Calculated properties

r2SCAN gives Rh2SrSi in P63/mmc, no. 194 a Sr-4d N(EF) per eV per Sr atom of 0.24, a Rh-4d N(EF) per eV per Rh atom of 0.43 and a Si-3p N(EF) per eV per Si atom of 0.40.